{"compound": "Fe3Al5", "space_group": "P4/mmm", "method": "r²SCAN", "G-modulus [GPa]": 106, "modulus of elasticity in tension [GPa]": 247, "Poisson coefficient": 0.17, "mass density [g/cm³]": 5.03, "incompressibility K [GPa]": 125, "A^U": 0.53}
{"compound": "ReS2O9Cl", "space_group": "P-1", "method": "r2SCAN+rVV10", "⟨q_Bader⟩(Re) [e]": 2.89, "⟨q_Bader⟩(S) [e]": 3.97, "⟨q_Bader⟩(Cl) [e]": -0.30, "⟨q_Bader⟩(O) [e]": -1.17}
{"compound": "NaSm2CuS4", "space_group": "Cmcm", "method": "HSE06", "remark": "4f levels left out", "theoretical bandgap energy [eV]": 1.80}
{"compound": "ScZr4In5", "space_group": "P4/mmm", "method": "r²SCAN", "magnetic moment per atom [μB per atom]": 0.05}
{"compound": "C20H18N4", "space_group": "P-1", "method": "r2SCAN+rVV10", "energy above the convex hull [meV/atom]": 205, "cohesive energy per atom [eV per atom]": 5.11, "mass density [g/cm³]": 1.35}
{"compound": "SrIn4Ga2", "space_group": "Cmmm", "method": "r²SCAN", "plasma frequency [eV]": 5.69, "Fermi velocity vF (rms) [×10⁵ m/s]": 8.28, "figure of merit ρ0λ [×10⁻¹⁶ Ω m²]": 13.6, "minimum unscreened plasma frequency [eV]": 5.02, "ωp,max [eV]": 6.05, "ρ0λ along the best axis [×10⁻¹⁶ Ω m²]": 12.0}
{"compound": "CsAg3Ca4F12", "space_group": "Im-3", "method": "r²SCAN", "shortest Ca–F distance [angstrom]": 2.26, "shortest Ag–F distance [angstrom]": 2.39, "shortest Cs–F distance [angstrom]": 3.07}
{"compound": "CuInTiS4", "space_group": "Imma", "method": "r²SCAN", "incompressibility [GPa]": 86}
{"compound": "Nb3CrFe8", "space_group": "R3m", "method": "r²SCAN", "smallest iron–iron separation d_min [angstrom]": 2.41, "shortest Nb–Fe distance [angstrom]": 2.77, "shortest Cr–Fe distance [angstrom]": 2.83}
{"compound": "Sc6AlTe2", "space_group": "P-62m", "method": "r²SCAN", "bare Drude plasma energy [eV]": 1.87, "smallest principal value of unscreened ħω_p [eV]": 1.37, "energy of the lowest-lying plasmon [eV]": 15.22, "Q_LSP (−ε′/ε″) at 633 nm": 0.09, "absorptance averaged over the solar spectrum in the opaque limit [%]": 51, "visible light transmittance of a 10 nm film [%]": 35}
{"compound": "WMo3", "space_group": "Cmmm", "method": "r²SCAN", "ρλ along the worst axis [×10⁻¹⁶ Ω m²]": 7.56}
{"compound": "CeYH2I4", "space_group": "P-6m2", "method": "r2SCAN+rVV10", "mean atoms-in-molecules (AIM) basin volume for Ce [Å³]": 19.8, "mean atoms-in-molecules (AIM) basin volume for Y [Å³]": 15.1, "mean atoms-in-molecules (AIM) basin volume for H [Å³]": 8.6, "mean atoms-in-molecules (AIM) basin volume for I [Å³]": 42.5}
{"compound": "CsCuCl3", "space_group": "P6122", "method": "r2SCAN+rVV10", "bulk/shear modulus ratio": 1.82, "longitudinal speed of sound [km/s]": 2.97, "S-wave velocity VS [km/s]": 1.67, "Debye velocity [km/s]": 1.86, "characteristic Debye temperature Θ [K]": 186, "theoretical minimum κL [W m⁻¹ K⁻¹]": 0.40, "measured": "CsCuCl3 (hexagonal perovskite, high-temperature phase, P63/mmc): transverse speed of sound 440 m/s (434 K, soft c44 mode, long-wavelength limit, just above Jahn-Teller transition, approximate, inelastic neutron scattering)"}
{"compound": "Tl3Tb2BiSe6", "space_group": "C2/m", "method": "r2SCAN+rVV10", "effective mass of electrons in the [10−1] direction [m0]": 0.15, "me* perpendicular to that axis [m0]": 0.42}
{"compound": "LaRh5SnP2", "space_group": "P4/mmm", "method": "HSE06", "theoretical band gap including spin-orbit coupling [eV]": 0.00}
{"compound": "YBi2WO8", "space_group": "Cmmm", "method": "r²SCAN", "magnetic moment per atom [μB per atom]": 0.00}